When D022 NbAl$_{3}$ in I4/mmm, No. 139 (Al3Ti-type (D0_22) monocrystal with (111) top facet, current flow along [1$\bar{1}$0], zero surface specularity) is calculated with r2SCAN + a Boltzmann size-effect model (remark: not checked against measurements; its bulk resistivity comes from a calculation that missed its lab check), the resistivity of a 5 nm wide square wire at 295 K is 170 uOhm cm, the resistivity of a 10 nm wide square wire at 295 K is 101 uOhm cm and the resistivity of a 20 nm wide square wire at 295 K is 64.3 uOhm cm. We ran HSE06 on r2SCAN+rVV10 geometries on rutile TiO2 ((110) film strained 50% of the way to the lattice of RuO2, space group Cmm2) (remark: not checked against measurements) and found that its theoretical band gap is 3.44 eV. We ran scalar-relativistic MP2 on the La–Os pair (neutral atoms, isolated) (lowest state found, head-on (180° c.m. scattering), c.m. energies) (remark: not checked against measurements; lacks spin-orbit coupling, which matters here; far from CCSD(T), as second order isn't enough) and found that its classical turning point at 1 eV is 1.706 Å, its classical turning point at 3 eV is 1.674 Å, its classical turning point at 10 eV is 1.589 Å and its classical turning point at 30 eV is 1.446 Å. We ran DD-r2SCAN + one-dimensional multiphonon theory with HSE06 coupling on the Ir interstitial in corundum (Al$_{2}$O$_{3}$) (net magnetization 0 μB (q = +1), 1 μB (q = 0)) (remark: one charge is never the lowest (negative U); from an extrapolated curve; depends on where the coupling is taken; such values missed their lab check badly, and real capture can be far faster) and found that its direct multiphonon electron capture cross-section at 300 K, charge state +1 is 3.1e-16 cm². We ran r2SCAN+rVV10 on H2 adsorbed on amorphous SiO2 with 4.1 OH per nm², carrying the product of O-H* + MoCp2H2 → O-MoH(C5H5)2* + H2 (1.45 nm² cell) (remark: one patch of a glass that a learned potential made; the precursor's own reaction is doubtful; the slab has a lower form) and found that its shortest H(molecule)–H(surface) distance is 2.27 Å and its net Bader charge of the adsorbed molecule is 0.00 e. When the reaction MoO2(acac)2* → MoO2(CH3C(O)CC(CH3)O)(acac)* + H* on Mo(110) (acac: acetylacetonate) is calculated with harmonic transition-state theory on r2SCAN+rVV10//rev-vdW-DF2 (remark: the same calculation in rev-vdW-DF2 missed its lab check on barriers; close to its periodic image, so may depend on the cell's size), the log₁₀(k_−1/s⁻¹), reverse step, per site with θ = 1 for each reacting adsorbate, T = 300 °C is -4.5. When ZrO$_{2}$ in the tetragonal P42/nmc phase with 3.12% tellurium substitution on the cation sublattice (zero external stress, random alloy modelled by one Zr$_{31}$TeO$_{64}$ SQS) is calculated with DFT-PBEsol (remark: the same calculation in r2SCAN+rVV10 missed its lab check), the average low-frequency dielectric constant at constant strain is 53.3, the minimum principal static dielectric constant (clamped, constant strain) is 21.6, the intermediate principal component of the static permittivity tensor (clamped) is 66.3 and the highest principal component of the static clamped-strain permittivity is 72.1. When the reaction Ru(chd)(CO)3* → Ru(cyclo[CH2CHCHCHCHCH])(CO)3* + H* on Ru/Si-terminated CsCl-type RuSi(110) (chd: 1,3-cyclohexadiene) is calculated with RPBE//rev-vdW-DF2 (remark: this method puts whole depositions too far uphill), the energy change of the surface reaction, each species adsorbed on its own is 0.41 eV.